scandium tantalum boride ScTaB₂ [Amm2, no. 38] by DFT-PBEsol => VRH Poisson's ratio 0.160, longitudinal wave velocity of the polycrystalline aggregate 7.084 km/s, shear sound speed (polycrystalline) 4.508 km/s, θ_D from the mean sound velocity 647.2 K
barium mercury sulfide BaHgS₂ [R3̄m, no. 166] by PET-OMat-S (machine-learned potential) => lowest Γ-point phonon frequency excluding acoustic modes (imaginary reported as negative) 55.51 cm-1
Ba-Mg-Cu compound BaMg₂Cu₂ [Fmmm, no. 69] by DFT-PBEsol => near-Fermi-level density of states (DOS, window half-width ≈ 0.4 eV) 0.562 states/eV per atom
CaAgGa3 [I-4m2] by DFT-r2SCAN => volume 19.9 Å^3/atom
K₅AuI₂Br₂ [Cm, no. 8] by DFT-HSE06 => computed E_g 3.96 eV
In-Sn-Pb compound In₂SnPb [I4̄m2, no. 119], +2% uniaxial strain along [010] by DFT (LDA) (remark: without LO-TO splitting) => highest phonon wavenumber at q = 0 (without LO–TO splitting) 103 cm-1
cesium palladium telluride Cs₂PdTe₂ [Immm, no. 71] by DFT-PBEsol => m_h* (harmonic average over directions) 0.616 m_e
vanadium molybdenum fluoride VMoF₆ [R3̄, no. 148], +1.5% uniaxial strain along [11-20] by DFT-r2SCAN => lowest Γ-point phonon frequency excluding acoustic modes (imaginary reported as negative) 123.4 cm-1
Ca-La-Ga compound CaLa₂Ga₃ [P4/mmm, no. 123], -2.4% uniaxial strain along [001] by DFT-r2SCAN => volume 25.9 Å^3/atom
Mg6Ir2Cu [P-3m1] by DFT-HSE06 => computed E_g 0.00 eV
copper iron antimonide CuFeSb [P4/nmm, no. 129] by PET-OMat-S (machine-learned potential) => G_VRH 43.07 GPa, Hill-averaged Young's modulus 111.8 GPa, c11 138.2 GPa, c12 87.08 GPa, c13 54.71 GPa, c33 160.7 GPa
Ir-Re compound IrRe₃ [Pm3̄m, no. 221] by vdW-DF-cx => computed E_g 0.00 eV